1. Ag2NiCr3Se8 (space group R-3m): r²SCAN Ag-4d N(E_F) per eV per Ag atom 0.17, Ni-3d N(E_F) per eV per Ni atom 0.18, Cr-3d N(E_F) per eV per Cr atom 0.18, Se-4p N(E_F) per eV per Se atom 0.40
2. Sc2RhSi2 (space group P4/mbm): r²SCAN Sc-3d N(E_F) per eV per Sc atom 0.89, Rh-4d N(E_F) per eV per Rh atom 0.36, Si-3p N(E_F) per eV per Si atom 0.14
3. Ba6Sb3O2 (space group I4/mmm): r²SCAN+rVV10 Ba-5d N(E_F) per eV per Ba atom 0.18, Sb-5s N(E_F) per eV per Sb atom 0.003, Sb-5p N(E_F) per eV per Sb atom 1.58, O-2p N(E_F) per eV per O atom 0.055
4. MgAuIn (space group P-62m): r²SCAN Au-5d N(E_F) per eV per Au atom 0.077, In-5s N(E_F) per eV per In atom 0.15, In-5p N(E_F) per eV per In atom 0.53
5. Pd8SnSi2 (space group C2/m): r²SCAN Pd-4d N(E_F) per eV per Pd atom 0.24, Sn-5s N(E_F) per eV per Sn atom 0.073, Sn-5p N(E_F) per eV per Sn atom 0.42, Si-3p N(E_F) per eV per Si atom 0.36
6. UNi4Al (space group F-43m): r²SCAN U-6d N(E_F) per eV per U atom 0.23, U-5f N(E_F) per eV per U atom 0.88, Ni-3d N(E_F) per eV per Ni atom 0.38, Al-3p N(E_F) per eV per Al atom 0.33
7. TiNb12Al3 (space group Pmmm): r²SCAN Ti-3d N(E_F) per eV per Ti atom 1.03, Nb-4d N(E_F) per eV per Nb atom 1.24, Al-3p N(E_F) per eV per Al atom 0.33
8. Zr3RhAl3Si2 (space group P-62m): r²SCAN Zr-4d N(E_F) per eV per Zr atom 1.18, Rh-4d N(E_F) per eV per Rh atom 0.38, Al-3p N(E_F) per eV per Al atom 0.18, Si-3p N(E_F) per eV per Si atom 0.13
9. CrSnTe3 (space group P2_1/m): r²SCAN+rVV10 Cr-3d N(E_F) per eV per Cr atom 0.23, Sn-5s N(E_F) per eV per Sn atom 0.22, Sn-5p N(E_F) per eV per Sn atom 0.17, Te-5s N(E_F) per eV per Te atom 0.009, Te-5p N(E_F) per eV per Te atom 0.37
10. Rb3Tl2NpSe6 (space group C2/m): r²SCAN+rVV10 Tl-6s N(E_F) per eV per Tl atom 0.78, Tl-6p N(E_F) per eV per Tl atom 0.020, Np-6d N(E_F) per eV per Np atom 0.63, Np-5f N(E_F) per eV per Np atom 0.50, Se-4p N(E_F) per eV per Se atom 0.34
11. Yb3Ir4Ge13 (space group Pm-3n): r²SCAN Yb-5d N(E_F) per eV per Yb atom 0.24, Yb-4f N(E_F) per eV per Yb atom 1.39, Ir-5d N(E_F) per eV per Ir atom 0.27, Ge-4s N(E_F) per eV per Ge atom 0.055, Ge-4p N(E_F) per eV per Ge atom 0.32
12. Cr3PtB3 (space group Cmcm): r²SCAN Cr-3d N(E_F) per eV per Cr atom 0.53, Pt-5d N(E_F) per eV per Pt atom 0.13, B-2p N(E_F) per eV per B atom 0.13
13. Zr6C5O (space group C2/m): r²SCAN Zr-4d N(E_F) per eV per Zr atom 0.29, C-2p N(E_F) per eV per C atom 0.12, O-2p N(E_F) per eV per O atom 0.085
14. Cu4Ag (space group P4/nmm): r²SCAN Cu-3d N(E_F) per eV per Cu atom 0.096, Ag-4d N(E_F) per eV per Ag atom 0.043
15. MgAuGa (space group P-62m): r²SCAN Au-5d N(E_F) per eV per Au atom 0.062, Ga-4s N(E_F) per eV per Ga atom 0.060, Ga-4p N(E_F) per eV per Ga atom 0.42
16. La8AgGa2 (space group C2/m): r²SCAN La-5d N(E_F) per eV per La atom 0.88, La-4f N(E_F) per eV per La atom 0.11, Ag-4d N(E_F) per eV per Ag atom 0.062, Ga-4s N(E_F) per eV per Ga atom 0.026, Ga-4p N(E_F) per eV per Ga atom 0.31